Computed values

When La3FeBi (R3m) (+1% isotropic strain within the (0001) plane) is calculated with MACE-MPA-0 (machine-learned potential), the lowest zone-centre optic mode frequency (negative when imaginary) is 25.01 cm-1. When BaGa2Si2 (P-3m1) (same cell size and shape as BaAl2Si2) is calculated with SCAN+rVV10, the mean density of states in a window of roughly ±0.2 eV centred on E_F is 0.185 states/eV per atom. We ran rVV10 on InSiS3 (P-31m) and found that its single-crystal elastic constant C33 is 37.27 GPa, its single-crystal elastic constant C44 is 6.41 GPa, its max. Γ phonon freq. (computed cell) is 554.4 cm-1 and its Hill-averaged Poisson ratio is 0.283. We ran r²SCAN on ordered K1.5Na0.5Mo0.5W0.5O4 (P3m1) (remark: without LO-TO splitting) and found that its highest Γ-point phonon frequency is 959 cm-1.